DFT results

compound; functional; remark; ΔE for moving the solute from its most stable bulk Ag site to the segregation site (negative = downhill) [eV]
diffusion of oxygen atoms along the Σ9 coincidence-site-lattice symmetric tilt boundary (221)[1-10] in fcc silver; RPBE; the same calculation in r2SCAN missed its lab check; -0.53